DFT results

Crystal  Symmetry  Case  Theory  Remark  Result
Ga2AlB5N8  No. 6  neutral Li(i), 32-atom supercell  DFT-r2SCAN  -  total spin magnetic moment of the cell 1 μB; maximum site-projected spin moment 0.066 μB
RbMgCl3  Pm-3m  neutral Cl vacancy, 40-atom cell  DFT (LDA)  doubtful  total spin magnetic moment of the cell 0.000 μB; maximum site-projected spin moment 0.000 μB
Cu2ZnSnS4  I-42m  Ta substituting for Sn, 1 in 4  DFT-PBEsol  doubtful: the moment doesn't fit the electron count, so bands are partly filled on this k-mesh  total spin magnetic moment of the cell 0.513 μB; maximum site-projected spin moment 0.219 μB
InAl3P3As  R3m  neutral In vacancy, 32-atom cell  r2SCAN+D3(BJ)  doubtful: the moment doesn't fit the electron count, so bands are partly filled on this k-mesh  total spin magnetic moment of the cell 1.152 μB; maximum site-projected spin moment 0.280 μB
TiSn3S8  No. 166  P(S) (next to 2 Sn and 1 Ti), 1 of 16 replaced  DFT-r2SCAN  -  total spin magnetic moment of the cell 1 μB; maximum site-projected spin moment 0.333 μB
FeCoSn4  I422  neutral Sn vacancy, 24-atom cell  DFT-HSE06  doubtful  total spin magnetic moment of the cell 16.78 μB
Ca2Al2Se5  P-3m1  P substituting for Se (6-fold site), 1 in 20  rev-vdW-DF2  doubtful: the moment doesn't fit the electron count, so bands are partly filled on this k-mesh  total spin magnetic moment of the cell 0.556 μB; maximum site-projected spin moment 0.138 μB
TeAsCl  -  O substituting for Cl in a sheet, 1 in 12  DFT-r2SCAN  doubtful  total spin magnetic moment of the cell 0.500 μB; maximum site-projected spin moment 0.069 μB
ZnTa2N4  No. 227  neutral Vac(Ta), 28-atom supercell  mBEEF  doubtful: the moment doesn't fit the electron count, so bands are partly filled on this k-mesh  total spin magnetic moment of the cell 3.468 μB; maximum site-projected spin moment 0.487 μB
Cu2CrSe4  No. 121  neutral Cr(Cu), 35-atom supercell  DFT-r2SCAN  -  total spin magnetic moment of the cell 5 μB; maximum site-projected spin moment 3.062 μB
BaMnZnSe3  No. 63  -  PBE0  -  total spin magnetic moment of the cell 30 μB; maximum site-projected spin moment 4.675 μB
Mg11MnB4N12  No. 139  middle impurity pair  r2SCAN+rVV10  -  total spin magnetic moment of the cell 10 μB; maximum site-projected spin moment 3.967 μB; pair association energy (negative favors association) 0.152 eV